With rev-vdW-DF2, we obtain for IrF6* ⟶ IrF5* + F* on a 7.6 nm⁻² Cl-precovered, Si-terminated IrSi(011) surface (b < a < c) (surface cell area 1.57 nm²) (remark: the barrier may be too high, as the path starts above the reactants' lowest state; the layer rearranges into a higher form than its reference, and a lower one may exist; the saddle is mainly another motion than the bond's breaking) an Ir–F distance in the transition state, breaking bond of 2.25 Å, a ν‡ (magnitude of the imaginary frequency, fixed slab) of 32 cm⁻¹, a Q_ads^TS (Bader, net) of -1.82 e and a zero-point energy correction to the forward activation energy of -0.01 eV.
With hybrid DFT (HSE06), we obtain for La replacing Hf next to Sc replacing Hf in hafnium zirconium oxide HfZrO4 (space group Pc) (polar orthorhombic phase, Hf and Zr in alternate (001) planes, charge -1, spin 1/2, about C1 symmetry, nucleus: Zr with 7 O at 2.02 to 2.29 Å, 2.09 Å from the atom with the most spin) (remark: this charge is never the stable one) an e²qQ/h (⁹¹Zr) of -14.1 MHz, an electric field gradient asymmetry parameter of 0.59, an atomic spin population (Voronoi partitioning) of -0.014 electrons, a N_s↑ − N_s↓ in the atom's PAW sphere of -0.003 electrons, an atomic p spin population ρ_p (PAW sphere) of -0.001 electrons and a d-projected spin magnetization within the atom's PAW sphere of -0.011 electrons.
Calculations on B on the N site in h-BN (space group P63/mmc) (at the measured lattice, charge +1, spin 1/2, about C1 symmetry, nucleus: B with 3 B at 1.69 to 1.83 Å and 1 N at 1.77 Å, part of the defect and with the most spin) with hybrid DFT (HSE06) (remark: the state is in doubt) yield a ¹¹B quadrupolar coupling constant C_Q of -3.50 MHz, an electric field gradient asymmetry parameter of 0.22, an atomic spin population (Voronoi partitioning) of 0.383 electrons, a N_s↑ − N_s↓ in the atom's PAW sphere of 0.014 electrons and an atomic p spin population ρ_p (PAW sphere) of 0.256 electrons.
Calculations on BCl3 on clean Si(111)-(2×2) with adatoms and rest atoms (molecular adsorption, coverage 0.65 nm⁻²) with r2SCAN+rVV10 (remark: at best metastable, as a reacted form is lower in r2SCAN+rVV10) yield a min. d(B–Si), adsorbate B to surface Si of 2.08 Å and a largest Δd(B-Cl) on adsorption of 0.121 Å.
Calculations on the band of the antisymmetric N-H stretch of weakly hydrogen-bonded NH2 bonded to Si (the higher in wavenumber of 2 such; one mode per cell) at the reacting site after the step N-H* + HfI4 → N-HfI3* + HI on (0001)-oriented β-Si3N4 with 6.0 NH2 and 6.0 NH surface species per nm² (cell area 1.5 nm²) with r2SCAN+rVV10 (remark: not checked against measurements; the product may have lower forms) yield an IR band intensity per simulation cell (electric field along the surface normal) of 5.7 km/mol.
With DFT (r2SCAN), we obtain for an added argon atom in amorphous Ti35Si22N43 (in one cell, at the most stable site, with nearby atoms N 2.68, N 2.69, Ti 2.69, N 2.74, Ti 2.97, N 3.01, Ti 3.01, Ti 3.03, N 3.04, N 3.05, Ti 3.05, Ti 3.44 Å away) (remark: a most stable site has a host atom moved to another place, and a lower one may have been missed; a learned potential made the glass) a Bader charge on Ar of -0.08 e, an approximate V̄_Ar per atom of 11.8 Å3, a change in the cell's magnetic moment on adding Ar of 0.12 μB and a largest shift in a host atom's position (one titanium atom) of 2.17 Å.
With r2SCAN+rVV10, we obtain for cubic rocksalt (B1) AlN with lithium and silicon substituting 4.17% and 8.33% of the cations, respectively (0 GPa, Al42Si4Li2N48 quasirandom supercell, single configuration) an ECN of Al of 5.9, a mean bond length around Al of 2.011 Å, an ECN of Li of 6.0, a mean bond length around Li of 2.104 Å, an ECN of Si of 5.7 and a mean bond length around Si of 1.913 Å.
With PBE0-D3(BJ)//ωB97X-D3(BJ), we obtain for the gas-phase dissociative ionization e⁻ + Cr(C2Me2)(CO)4 → Cr(CO)4⁺ + MeC≡CMe + 2 e⁻ (C2Me2: 2-butyne) (remark: not checked against measurements; a ground state's spin is unsure) a thermochemical threshold at 0 K of 9.02 eV.
Calculations on Ge on Y's site next to interstitial H in cubic Y2O3 (space group Ia-3) (charge -1, spin 1/2, on the Y site with 6 O at a mean 2.28 Å, about C1 symmetry, nucleus: O with 3 Y at 2.17 to 2.24 Å, 3.18 Å from the atom with the most spin) with hybrid DFT (HSE06) (remark: this charge is never the stable one) yield a smallest-magnitude principal value of the ¹⁷O hyperfine tensor of -6.98 MHz, a ¹⁷O principal hyperfine coupling constant (middle by magnitude) of -7.11 MHz, an oxygen-17 hyperfine interaction tensor eigenvalue farthest from zero of -15.2 MHz and a core contribution to the ¹⁷O Fermi contact term of 2.06 MHz.
With DFT (r2SCAN), we obtain for Cr impurity at the (11-21) symmetric tilt boundary with [1-100] tilt axis in hexagonal close-packed Ru (solute on the Ru site 1.9 Å away from the interface plane, boundary area of 0.84 nm² per solute atom) (remark: this method missed its lab check) an impurity segregation energy with respect to the substitutional position in bulk Ru (negative = attractive) of -0.12 eV.
With r2SCAN+rVV10 on rescaled r2SCAN geometries, we obtain for Br in an interstitial position in titanium silicide Ti5Si3 (space group P63/mcm) (p(HBr) = p(H2) = 1 bar, assuming no compound formation) (remark: not checked against measurements) a log10 of the bromine solubility (atoms per host atom) at 100 °C of -7.6, a log10 of the bromine solubility (atoms per host atom) at 400 °C of -7.1 and a log10 of the bromine solubility (atoms per host atom) at 800 °C of -6.7.
Calculations on Ge at the coincidence interface of Rh(111) with β-Si3N4(0001) (one solute atom per 1.56 nm², matched at 25:3 surface cells, rotated by 30°, Si3N4 strained by 2% and 2%) with DFT (PBEsol) (remark: the same calculation in r2SCAN missed its lab check; an idealized interface, with no sites tried inside the Si3N4; the fracture surfaces are metastable; includes a transfer of charge that parted faces wouldn't have) yield a Rice-Wang change in work of separation per solute atom, solute on the Si3N4 fracture surface (negative if embrittling) of 1.68 eV.